Calculated properties

## beta-Si3N4, complex of a boron-on-silicon substitution and a nitrogen vacancy (B_Si–V_N), charge +1, spin 1/2, on the N site with 3 Si at a mean 1.73 Å, about Cs symmetry, nucleus: Si with 4 N at 1.72 to 1.75 Å, 2.98 Å from the atom with the most spin, mean of 2 alike
DD-PBE0 on HSE06 geometries results
remark: this charge is never the stable one; the isotropic part lacks core polarization
isotropic ²⁹Si hyperfine parameter A_iso: -7.63 MHz
axial spin-dipolar term b of the ²⁹Si A-tensor (A∥ = a_iso + 2b): -0.49 MHz

## SiO2(101) (α-cristobalite, 4.9 single silanols/nm²), band of the symmetric N-C stretch of CH3 bonded to N (mixed with the rock of CH3 bonded to N; one mode per cell) at the reacting site after the step O-H* + Mo(NtBu)2(NMe2)2 → O-Mo(NtBu)2(NMe2)* + HNMe2, 1.6 nm² cell
r²SCAN+rVV10 results
remark: the product may have lower forms
mean length of the bonds involved in the stretch: 1.454 Å
Cartesian interatomic force constant along the bond: 19.6 eV/Å²
proportion of the band due to the named motion: 46 %

## clean Si(001)-2×1, with its top layer of Sb, neutral Sn atom on Si's site, 2.36 nm² cell
r²SCAN+rVV10 results
mean distance from Sn in the second atomic layer to its bonded host neighbours: 2.67 Å
mean length of the Sn atom's bonds to the host (in the third atomic layer (between the dimer rows)): 2.56 Å
mean length of the Sn atom's bonds to the host (in the fourth atomic layer (between the dimer rows)): 2.55 Å
mean length of the Sn atom's bonds to the host (in the fourth atomic layer (under a dimer row)): 2.51 Å
average Sn–host bond length for Sn in the sixth atomic layer: 2.53 Å
mean length of the Sn atom's bonds to the host (in the ninth atomic layer): 2.53 Å

## β-SiC, iron-on-silicon substitution (Fe_Si), charge +1, 1 unpaired electron, no free-carrier scattering, 1e20 defects/cm³
HSE06 (partly with r²SCAN force constants) + T-matrix and Boltzmann transport results
remark: the same calculation in r2SCAN missed its lab check on dopants that give free carriers; the defect's scattering is probably a little low; leaves out scattering by the defect's spin or reorientation; from a small supercell, whose images affect the defect strongly
average inverse relaxation time for phonon-defect scattering at 2 THz (force-constant change ΔK only): 0.090 ns⁻¹
average inverse relaxation time for phonon-defect scattering at 3 THz (force-constant change ΔK only): 0.48 ns⁻¹
average inverse relaxation time for phonon-defect scattering at 4 THz (force-constant change ΔK only): 1.6 ns⁻¹
average inverse relaxation time for phonon-defect scattering at 6 THz (force-constant change ΔK only): 8.7 ns⁻¹
average inverse relaxation time for phonon-defect scattering at 8 THz (force-constant change ΔK only): 70 ns⁻¹
average inverse relaxation time for phonon-defect scattering at 12 THz (force-constant change ΔK only): 57 ns⁻¹

## amorphous-phase In2O3, O atom (bonded to 3 In; to 4 In without the defect; 3.16 Å from the defect) at an O vacancy (charge +2; the missing O was bonded to 3 In; nearest metals In at 2.1 Å, In at 2.5 Å, In at 3.3 Å, In at 3.4 Å and In at 3.5 Å)
r²SCAN results
remark: not checked against measurements; a learned potential made the glass; includes a lasting rearrangement of the glass; without the cell's charged background, about 0.2 eV higher per unit of positive charge; with the core hole its sign may differ
initial-state O 1s core-level binding energy shift relative to the O average in the defect-free film: 0.61 eV
initial-state contribution to the O 1s binding energy shift, referenced to the same atom with no defect present: 0.27 eV

## gaseous TaCl3(OEt), name: trichloro(ethoxo)tantalum
binary-encounter-Bethe (BEB) theory on Hartree-Fock orbitals with an ωB97M-V threshold results
remark: not checked against measurements; Hartree-Fock's electronic state may differ from DFT's
k_ion (Maxwellian electrons, kBT = 2 eV): 4.8e-16 m³/s
k_ion (Maxwellian electrons, kBT = 3 eV): 3.5e-15 m³/s
k_ion (Maxwellian electrons, kBT = 5 eV): 2.3e-14 m³/s
k_ion (Maxwellian electrons, kBT = 10 eV): 1.3e-13 m³/s

## reaction Ru(tmm)(CO)3* → Ru(CH2C(CH)CH2)(CO)3* + H* on Al-terminated RuAl(100) precovered with 1.9 tmm per nm², 1.61 nm² cell, tmm: trimethylenemethane
rev-vdW-DF2 results
remark: this method missed its lab check on clean surfaces' barriers
ETS − EIS, with the adsorbed reactant as initial state: 1.15 eV
transition-state energy relative to that on the clean surface, both referenced to the gas phase: -0.10 eV

## amorphous 2:1:2 indium-gallium-zinc oxide, Zn atom (bonded to 4 O at 1.91 to 2.00 Å), defect-free, quenched sample 1
r²SCAN results
remark: such values missed their lab check; a learned potential made the glass
⁶⁷Zn quadrupole coupling constant (C_Q): -17.8 MHz
asymmetry parameter η of the electric field gradient tensor: 0.49

## ScAl3 [#221], random distribution of Al on the Sc sublattice, 5.8 per 100 lattice sites, or 23% of the Sc sites
r²SCAN on PBEsol geometries results
rough proportion of the projected density of states (PDOS) at the Fermi energy due to scandium: 61 %
rough proportion of the projected density of states (PDOS) at the Fermi energy due to aluminum: 39 %

## gas-phase reaction WCp2H2 + H2O → WCp2H(OH) + H2
r²SCAN-D4//PBE0-D3(BJ) results
remark: not checked against measurements
reaction enthalpy ΔHr at T = 298 K: 20.2 kJ mol⁻¹

## an isolated pair of neutral N and Fe atoms, lowest electronic state found, classical scattering by the repulsive part of the potential, by centre-of-mass energy
scalar-relativistic ωB97M-V results
remark: not checked against measurements
cross section for momentum transfer at an energy of 100 eV: 1.82 Å²
cross section for momentum transfer at an energy of 300 eV: 1.10 Å²
cross section for momentum transfer at an energy of 1000 eV: 0.544 Å²
cross section for momentum transfer at an energy of 3000 eV: 0.227 Å²

## hafnon (HfSiO4), carbon-on-silicon substitution (C_Si)
DD-RSH-CAM results
remark: this charge state isn't settled
shortest C–O bond length, q = +2: 1.24 Å
carbon displacement from the lattice site in the +2 charge state: 0.52 Å
shortest C–O bond length, q = +1: 1.27 Å
carbon displacement from the lattice site in the +1 charge state: 0.61 Å
shortest C–O bond length, q = 0: 1.40 Å
carbon displacement from the lattice site in the 0 charge state: 0.00 Å

## RuCpEt(CO)2 adsorbed on amorphous HfO2 with 6.7 OH per nm², coverage 0.84 per nm², intact
r²SCAN+rVV10 results
remark: one small patch, and a learned potential made the glass
shortest donor-H-to-acceptor distance in O-H···O hydrogen bonds from the surface: 2.10 Å
largest Δd(Ru-C) on adsorption: -0.014 Å

## CH3NC(CH3)NCH2* → CH3NC(CH3)NCH* + H* on Ir(111)
RPBE//rev-vdW-DF2 results
remark: not checked against measurements
reaction energy with each species adsorbed separately: 0.16 eV

## bare Mo(110) versus amorphous SiO2 with 4.1 F per nm², initial uptake of MoCl5 after the inhibitor aniline (100 Pa; a layer with a one-molecule gap in each cell wherever it stays), precursor at 10 Pa
transition-state theory on rev-vdW-DF2//r²SCAN+rVV10 (no better than guessing on published processes) results
remark: this method missed its lab check on sticking probabilities; first steps on ideal surfaces, not a film's selectivity; one patch of a glass that a learned potential made; the limits are for a further step that takes 1 s or no time; the slab has a lower form; this approach missed its lab check on selectivity; uptake on Mo(110) may be too high
lower limit of log10 of the uptake rate on Mo(110) over that on fluorinated SiO2 (250 °C): 11.5
lower limit of log10 of the uptake rate on Mo(110) over that on fluorinated SiO2 (400 °C): 10.1
lower limit of log10 of the uptake rate on Mo(110) over that on fluorinated SiO2 (550 °C): 9.1
upper limit of log10 of the uptake rate on Mo(110) over that on fluorinated SiO2 (250 °C): 15.2
upper limit of log10 of the uptake rate on Mo(110) over that on fluorinated SiO2 (400 °C): 15.8
upper limit of log10 of the uptake rate on Mo(110) over that on fluorinated SiO2 (550 °C): 16.2

## gaseous Fe(CO), name: carbonyliron
PBE0-D3(BJ)//ωB97X-D3(BJ) results
remark: not checked against measurements; a ground state's spin is unsure; the neutral has a lower form
vertical ionization energy: 6.69 eV
vertical EA: 0.74 eV
adiabatic electron affinity: 0.84 eV

## amorphous In-Ga-Zn oxide (In:Ga:Zn = 1:3:6), O atom (bonded to 2 Ga and 1 Zn; 3.03 Å from the defect) at an O vacancy (charge 0; the missing O was bonded to 2 Ga and 1 Zn; nearest metals Ga at 1.3 Å, Ga at 1.7 Å, Zn at 2.3 Å, Ga at 3.1 Å and Zn at 3.1 Å)
r²SCAN results
remark: not checked against measurements; a learned potential made the glass; with the core hole its sign may differ
initial-state O 1s core-level binding energy shift relative to the O average in the defect-free film: -0.11 eV
initial-state contribution to the O 1s binding energy shift, referenced to the same atom with no defect present: -0.15 eV

## amorphous 5:1:3 indium-gallium-zinc oxide, H atom (of a hydroxyl; nearest O at 1.082 and 1.38 Å; its O has Ga at 1.95 Å (which has 4 O), Zn at 1.96 Å (4 O), In at 2.43 Å (5 O)) at interstitial H (charge -1; as a hydroxyl; nearest metals Zn at 2.4 Å, Ga at 2.5 Å, In at 2.6 Å, In at 2.7 Å and In at 2.8 Å)
r²SCAN results
remark: such values missed their lab check, which had only other elements; a learned potential made the glass; metals trap two of the electrons, and in HSE06 such forms are almost never as stable as charge +1
C_Q (e²qQ/h) of ²H: 0.066 MHz
asymmetry parameter η of the electric field gradient tensor: 0.14

## C [#227], aluminum–vacancy pair (Al_C–V_C), in its lowest form at each charge
HSE results
change in defect formation energy at -1.5% volumetric strain under hydrostatic deformation, charge state 0: 212 meV
change in defect formation energy at +1.5% volumetric strain under hydrostatic deformation, charge state 0: -215 meV
formation energy relative to the unstrained crystal at -2% biaxial strain in the (001) plane, most stable orientation, defect charge 0: 319 meV
formation energy relative to the unstrained crystal at +2% biaxial strain in the (001) plane, most stable orientation, defect charge 0: -660 meV
change in defect formation energy at -1% strain under uniaxial stress along [110] for charge state 0, most favorable orientation: 15 meV
change in defect formation energy at +1% strain under uniaxial stress along [110] for charge state 0, most favorable orientation: -273 meV

## CuLa2Ge6 [#38], r2SCAN structure, axes b < a < c
r²SCAN results
ρ₀λ product along a (constant mean free path approximation): 22.3 ×10⁻¹⁶ Ω m²
ρ₀λ product along b (constant mean free path approximation): 19.1 ×10⁻¹⁶ Ω m²
ρ₀λ product along c (constant mean free path approximation): 49.7 ×10⁻¹⁶ Ω m²
constant-mean-free-path ρλ (harmonic mean over the three principal axes): 25.6 ×10⁻¹⁶ Ω m²

## post-reaction complex of the abstraction NiCl2 + H → NiCl + HCl in the gas phase, doublet
r²SCAN-D4//ωB97X-D3(BJ) results
remark: not checked against measurements
relative enthalpy ΔH at 298 K (isolated reactants taken as zero): -128.2 kJ mol⁻¹

## gaseous BH(CO), name: carbonylhydridoboron
binary-encounter-Bethe (BEB) theory on Hartree-Fock orbitals with an ωB97M-V threshold results
remark: not checked against measurements
total electron impact ionisation cross-section at 70 eV: 4.98 Å²
total electron impact ionisation cross-section at 100 eV: 4.93 Å²
total electron impact ionisation cross-section at 200 eV: 4.02 Å²
total electron impact ionisation cross-section at 500 eV: 2.42 Å²
total electron impact ionisation cross-section at 1000 eV: 1.48 Å²

## H/Ge(001)-(2×1), reaction C (second layer) + Ge (top layer) → C (top layer) + Ge (second layer) (direct exchange between the top two layers; the two bonded atoms swap places directly, with no adatom or vacancy to help), 2.56 nm² cell
RPBE//r²SCAN+rVV10 results
remark: not checked against measurements; a structure isn't fully relaxed; the path was followed in a higher electronic state
Ea: 2.63 eV
backward reaction barrier: 3.49 eV
overall reaction barrier, maximum energy rise from any state to a subsequent state: 2.72 eV

## gaseous RhI2⁻, triplet, anion of: rhodium diiodide
PBE0-D3(BJ)//ωB97X-D3(BJ) results
remark: the singlet is spin-contaminated, so the true gap is probably about twice this
triplet-to-singlet electronic energy change: 0.38 eV